First-principles data

| formula | space group | case | method | remark | substitution energy [eV] |
|---|---|---|---|---|---|
| InRu | No. 221 | indium-site titanium, substituted fraction x = 1/16 | PBEsol | - | -1.9 |
| ThTc2Si2 | No. 139 | silicon-site tin, 1 in every 10, with +1.6% equibiaxial strain parallel to (001) in the ordered crystal's frame | PBEsol | - | 1.7 |
| MoSeTe | P-6m2 | As substituting for Se, 1 in 8 | r2SCAN+rVV10 | doubtful: it includes the strain energy of another functional's geometry | 1.3 |
| zinc-blende CdSe | - | selenium-site arsenic, substituted fraction x = 1/16 | PBE+D3(BJ) | doubtful: it includes the strain energy of another functional's geometry | 2.1 |
| ordered Sc0.5Al0.5N | No. 166 | aluminum-site zinc, substituted fraction x = 1/8 | MACE-MPA-0+D3(BJ) (machine-learned potential) | - | 3.5 |
| L12 TaAl3 | - | aluminum-site gold, substituted fraction x = 1/24 | LDA | doubtful: it includes the strain energy of another functional's geometry | -1.0 |
| TaMoSSe3 | P3m1 | N substituting for S, 1 in 4 | PBE | doubtful: it includes the strain energy of another functional's geometry | 1.6 |
| ordered W0.5Mo0.5TeS0.5Se0.5 | No. 1 | molybdenum-site tin (site 2 of 2), substituted fraction x = 1/4 | r2SCAN+D3(BJ) | - | 3.8 |
| ordered Na0.5Li0.5AgCl2 | No. 25 | lithium-site lead, substituted fraction x = 1/4 | PET-MAD-S 1.6 (machine-learned potential) | - | 2.7 |
| IrCuAl2 | P63mc | Au substituting for Ir, 1 in 8 | PBEsol | - | 0.6 |
| KMgAs | No. 186 | magnesium-site gallium, substituted fraction x = 1/8 | PBEsol | - | 0.8 |
| ordered Cd0.5Zn0.5S | No. 156 | sulfur-site selenium (next to 1 Cd and 3 Zn), substituted fraction x = 1/18 | PET-OMAD-S (machine-learned potential) | - | 0.2 |
| ScAl5N6 | No. 8 | nitrogen-site silicon (site 5 of 6), substituted fraction x = 1/18 | SevenNet-0 (machine-learned potential) | - | 5.7 |
| In3GaTeSe3 | P3m1 | Sb substituting for Se (site 1 of 3), 1 in 12 | PBE+D3(BJ) | doubtful | 1.3 |
| In2AlAs3 | No. 8 | aluminum-site lead, substituted fraction x = 1/5 | PET-OMAD-S (machine-learned potential) | - | 1.5 |
| SrCu2Sb2 | No. 67 | copper-site palladium (5-fold site), substituted fraction x = 1/12 | PET-OMat-S (machine-learned potential) | - | -1.0 |